First-principles data

Within PBEsol + Landauer transport, the Cu-on-Ni substitutional defect at a CsCl-type NiAl Σ5 (210)[001] symmetric tilt CSL boundary (5.45 solute atoms/nm²) (remark: the same calculation in r2SCAN missed its lab check on pure metals' clean boundaries; may not be converged) is found to have an excess specific resistance relative to the clean boundary of 0.085 fΩ m², a resistance-area product of 0.868 fΩ m², a ⟨R⟩, average electron reflection probability of 47.0 % and an areal Landauer conductance of 0.5416 ×10¹⁵ S/m². Mg at the Σ3(112)[1-10] symmetric tilt GB in fcc Ir (solute in place of Ir, solute density per area 2.76 nm⁻²) was studied in PBEsol with spin–orbit coupling + Landauer transport (remark: the same calculation in r2SCAN missed its lab check on pure metals' clean boundaries; may not be converged), where its excess specific resistance relative to the clean boundary equals 0.215 fΩ m², its resistance-area product equals 0.817 fΩ m², its ⟨R⟩, average electron reflection probability equals 60.8 % and its areal Landauer conductance equals 0.7447 ×10¹⁵ S/m². Within PBEsol + Landauer transport, Ni at the Σ7 (111) twist grain boundary of fcc Cu (solute in place of Cu, solute density per area 0.86 nm⁻²) (remark: the same calculation in r2SCAN missed its lab check on pure metals' clean boundaries; the solute hardly binds there; the solute's site lies off the boundary plane; the solute changed the boundary's structure; may not be converged) is found to have an excess specific resistance relative to the clean boundary of 0.012 fΩ m², a resistance-area product of 0.117 fΩ m², a ⟨R⟩, average electron reflection probability of 11.6 % and an areal Landauer conductance of 0.9857 ×10¹⁵ S/m². Within PBEsol with spin–orbit coupling + Landauer transport, Ru at the Σ3 (112)[1-10] symmetric tilt grain boundary (coherent twin) in bcc W (substituting for W, 8.13 solute atoms per nm²) (remark: the same calculation in r2SCAN missed its lab check on pure metals' clean boundaries; the solute changed the boundary's structure; the functionals differ widely on the added resistance; may not be converged) is found to have an excess specific resistance relative to the clean boundary of 0.16 fΩ m², a resistance-area product of 1.35 fΩ m², a ⟨R⟩, average electron reflection probability of 51.3 % and an areal Landauer conductance of 0.3804 ×10¹⁵ S/m². Within PBEsol + Landauer transport, Ni at the Σ17 (530)[001] symmetric tilt grain boundary in bcc Mo (substituting for Mo, 3.46 solute atoms per nm²) (remark: the same calculation in r2SCAN missed its lab check on pure metals' clean boundaries; may not be converged) is found to have an excess specific resistance relative to the clean boundary of -0.065 fΩ m², a resistance-area product of 0.746 fΩ m², a ⟨R⟩, average electron reflection probability of 48.0 % and an areal Landauer conductance of 0.6430 ×10¹⁵ S/m².